{"compound": "monoclinic ZrO2", "space_group": "P21/c", "system": "complex formed by N on the O site and Sr on the Zr site (NO–SrZr)", "method": "hybrid DFT (HSE06)", "metastable (-2/-3) thermodynamic transition level above the valence band edge [eV]": 2.39, "metastable (-2/-3) thermodynamic transition level below the conduction band edge [eV]": 2.90}
{"compound": "rhombohedral perovskite LaAlO3", "system": "complex formed by Mg on the Al site and a vacant Al site (MgAl–VAl)", "method": "hybrid DFT (HSE06)", "remark": "the host may rearrange around Mg_Al–v_Al(0); a level of Mg_Al–v_Al may be missing", "metastable (+1/0) thermodynamic transition level above the valence band edge [eV]": 0.06, "metastable (+1/0) thermodynamic transition level below the conduction band edge [eV]": 5.40, "metastable (0/-1) thermodynamic transition level above the valence band edge [eV]": 1.41, "metastable (0/-1) thermodynamic transition level below the conduction band edge [eV]": 4.06}
{"compound": "α-quartz SiO2", "space_group": "P3221", "system": "Al on Si's site next to C on O's site", "method": "DFT (r2SCAN)", "remark": "Al_Si–C_O(+3) may not be converged", "metastable (+3/+2) thermodynamic transition level above the valence band edge [eV]": 1.24}